Computed values

## Al₃As₂Sb in No. 119
r²SCAN results
heat of formation: -0.47 eV/atom

## Ba4SrSn5O15 in P4/mmm
GGA-PBE results
remark: doubtful: it includes the strain energy of another functional's geometry
heat of formation: -2.14 eV/atom